DFT results

potassium barium platinum oxide (K2BaPtO4) in #119; r2SCAN meta-GGA; formation energy per atom: -1.61 eV atom⁻¹
ordered Sc2SiTe0.25Se0.75 in #166; GAM; formation energy per atom: -0.60 eV atom⁻¹
Ag5Ni4 in I4/mmm; DFT (PBEsol); formation energy per atom: 0.10 eV atom⁻¹
ScMn2Ga4 intermetallic in #139; HSE06 hybrid DFT (remark: doubtful); formation energy per atom: -0.30 eV atom⁻¹
lanthanum bismuth aluminum oxide (LaBiAl2O6) in #164; MS0 (remark: doubtful: it includes the strain energy of another functional's geometry); formation energy per atom: -2.65 eV atom⁻¹
CoNi3Ge2Si2 in #6; rSCAN (remark: doubtful: it includes the strain energy of another functional's geometry); formation energy per atom: -0.34 eV atom⁻¹
Mg4La2PtAg intermetallic in #38; N12; formation energy per atom: -0.40 eV atom⁻¹
barium copper silicide (BaCu3Si) in #129; SevenNet-0 (machine-learned potential); formation energy per atom: -0.20 eV atom⁻¹
Ti3Ru4Ni2Al3 in P-3m1; TM (remark: doubtful: it includes the strain energy of another functional's geometry); formation energy per atom: -0.74 eV atom⁻¹
NiRuAl3 intermetallic in #63; OFR2 (remark: doubtful: it includes the strain energy of another functional's geometry); formation energy per atom: -0.55 eV atom⁻¹
strontium zinc silicide (Sr3Zn4Si2) in #12; optB88-vdW (remark: doubtful: it includes the strain energy of another functional's geometry); formation energy per atom: -0.43 eV atom⁻¹
Re3VS4Te4 in #160; HSE06 hybrid DFT (remark: doubtful: it includes the strain energy of another functional's geometry); formation energy per atom: -0.54 eV atom⁻¹
Ca3Y intermetallic in #129; optPBE-vdW; formation energy per atom: 0.03 eV atom⁻¹
ScPtCuGa intermetallic in #216; r²SCAN+D3(BJ)-ATM; formation energy per atom: -0.76 eV atom⁻¹
Re2Sn3Te10 in P-3m1; BEEF-vdW; formation energy per atom: 0.12 eV atom⁻¹
ordered Cs0.5Rb1.5PbSb2 in #38; r2SCAN meta-GGA; formation energy per atom: -0.40 eV atom⁻¹